Calculated properties

amorphous Ta28.57O71.43, point defect Ni(Ta), mean of the individual site values by HSE06 (remark: this method failed its lab check; a learned potential made the glass; only 1 of 6 sites gave a value) -> effective correlation energy U_eff at q = -2 0.76 eV